Within transition-state theory on optB88-vdW//r2SCAN+rVV10, (diisopropylamino)silane adsorbed on a full inhibitor layer of aniline (bound by aniline → C6H6N* + ½ H2; 1.9 per nm²), less one molecule per cell, on bare Ru(0001) surface (1.57 nm² cell) (remark: not checked against measurements; with estimated vibrations) is found to have a Arrhenius activation energy of molecular desorption (250 °C) of 3.14 eV, a log10 of the rate constant of molecular desorption in s⁻¹ (150 °C) of -19.4, a log10 of the rate constant of molecular desorption in s⁻¹ (250 °C) of -12.2 and a log10 of the rate constant of molecular desorption in s⁻¹ (350 °C) of -7.4.
Butyl(dimethylamino)dimethylsilane adsorbed on SiOCH, modeled as methylated amorphous SiO₂ with 2.8 Si-CH₃ and 1.4 OH per nm² (1.45 nm² cell) was studied in transition-state theory on ωB97M-V//r2SCAN+rVV10 (remark: not checked against measurements; one patch of a glass that a learned potential made; the slab may have a lower form), where its Arrhenius activation energy of molecular desorption (250 °C) equals 0.96 eV, its log10 of the rate constant of molecular desorption in s⁻¹ (150 °C) equals 7.7, its log10 of the rate constant of molecular desorption in s⁻¹ (250 °C) equals 9.9, its log10 of the rate constant of molecular desorption in s⁻¹ (350 °C) equals 11.4 and its log10 of the rate constant of molecular desorption in s⁻¹ (450 °C) equals 12.4.
Phenol adsorbed on bare Mo(110) surface (1.12 nm² cell) was studied in transition-state theory on r2SCAN+rVV10, where its Arrhenius activation energy of molecular desorption (250 °C) equals 3.03 eV, its log10 of the prefactor of molecular desorption in s⁻¹ (250 °C) equals 18.7, its log10 of the rate constant of molecular desorption in s⁻¹ (150 °C) equals -17.4, its log10 of the rate constant of molecular desorption in s⁻¹ (250 °C) equals -10.5, its log10 of the rate constant of molecular desorption in s⁻¹ (350 °C) equals -5.8 and its log10 of the rate constant of molecular desorption in s⁻¹ (450 °C) equals -2.5.
(1-ethyl-1,4-cyclohexadiene)(ethylbenzene)ruthenium adsorbed on a-Si₃N₄ with 4.3 NH₂/nm² and 4.3 NH/nm² (1.16 nm² cell) was studied in transition-state theory on HSE06-D3(BJ)//r2SCAN+rVV10 (remark: not checked against measurements; crowded by its periodic images; one patch of a glass that a learned potential made; the slab has a lower form), where its Arrhenius activation energy of molecular desorption (250 °C) equals 1.05 eV, its log10 of the rate constant of molecular desorption in s⁻¹ (150 °C) equals 5.7, its log10 of the rate constant of molecular desorption in s⁻¹ (250 °C) equals 8.1, its log10 of the rate constant of molecular desorption in s⁻¹ (350 °C) equals 9.7 and its log10 of the rate constant of molecular desorption in s⁻¹ (450 °C) equals 10.8.
H2O adsorbed on a full inhibitor layer of pyridine (bound by pyridine → C5H4N* + ½ H2; 4.5 per nm²) on pristine (100) surface of TiN (1.78 nm² cell) was studied in transition-state theory on r2SCAN+rVV10 (remark: this method missed its lab check on layers' densities and losses), where its Arrhenius activation energy of molecular desorption (250 °C) equals 0.90 eV, its log10 of the prefactor of molecular desorption in s⁻¹ (250 °C) equals 16.6, its log10 of the rate constant of molecular desorption in s⁻¹ (150 °C) equals 5.8, its log10 of the rate constant of molecular desorption in s⁻¹ (250 °C) equals 7.9, its log10 of the rate constant of molecular desorption in s⁻¹ (350 °C) equals 9.2 and its log10 of the rate constant of molecular desorption in s⁻¹ (450 °C) equals 10.2.
Tetrakis(dimethylamido)hafnium adsorbed on a full inhibitor layer of chlorotrimethylsilane (bound by SiMe3Cl + H* → SiC3H9* + HCl; 2.5 per nm²), less one molecule per cell, on amorphous HfO2 with 6.7 OH per nm² (1.19 nm² cell) was studied in transition-state theory on r2SCAN+rVV10 (remark: not checked against measurements; one patch of a glass that a learned potential made; with estimated vibrations), where its Arrhenius activation energy of molecular desorption (250 °C) equals 0.96 eV, its log10 of the prefactor of molecular desorption in s⁻¹ (250 °C) equals 19.1, its log10 of the rate constant of molecular desorption in s⁻¹ (150 °C) equals 7.7, its log10 of the rate constant of molecular desorption in s⁻¹ (250 °C) equals 9.9 and its log10 of the rate constant of molecular desorption in s⁻¹ (350 °C) equals 11.4.
MoO2Cl2 adsorbed on a full inhibitor layer of aniline (bound by aniline → C6H6N* + ½ H2; 2.0 per nm²) on bare W(110) surface (1.48 nm² cell) was studied in transition-state theory on optB88-vdW//r2SCAN+rVV10 (remark: not checked against measurements; with estimated vibrations), where its Arrhenius activation energy of molecular desorption (400 °C) equals 3.93 eV, its log10 of the rate constant of molecular desorption in s⁻¹ (250 °C) equals -19.9, its log10 of the rate constant of molecular desorption in s⁻¹ (400 °C) equals -11.4 and its log10 of the rate constant of molecular desorption in s⁻¹ (550 °C) equals -6.1.
Tetrakis(dimethylamido)hafnium adsorbed on a full inhibitor layer of butanethiol (bound by BuSH + OH* → C4H9S* + H2O; 4.1 per nm²), less one molecule per cell, on amorphous MoO₃ with 4.1 OH/nm² (model of the native oxide on Mo) (1.46 nm² cell) was studied in transition-state theory on r2SCAN+rVV10 (remark: not checked against measurements; one patch of a glass that a learned potential made; with estimated vibrations), where its Arrhenius activation energy of molecular desorption (250 °C) equals 0.87 eV, its log10 of the prefactor of molecular desorption in s⁻¹ (250 °C) equals 19.1, its log10 of the rate constant of molecular desorption in s⁻¹ (150 °C) equals 8.7, its log10 of the rate constant of molecular desorption in s⁻¹ (250 °C) equals 10.7 and its log10 of the rate constant of molecular desorption in s⁻¹ (350 °C) equals 12.1.
1,3-dimethylimidazol-2-ylidene adsorbed on amorphous Al₂O₃ with 7.2 OH/nm² (1.11 nm² cell) was studied in transition-state theory on r2SCAN+rVV10 (remark: not checked against measurements; one patch of a glass that a learned potential made; the slab has a lower form), where its Arrhenius activation energy of molecular desorption (250 °C) equals 1.74 eV, its log10 of the prefactor of molecular desorption in s⁻¹ (250 °C) equals 18.0, its log10 of the rate constant of molecular desorption in s⁻¹ (150 °C) equals -2.8, its log10 of the rate constant of molecular desorption in s⁻¹ (250 °C) equals 1.2, its log10 of the rate constant of molecular desorption in s⁻¹ (350 °C) equals 3.9 and its log10 of the rate constant of molecular desorption in s⁻¹ (450 °C) equals 5.8.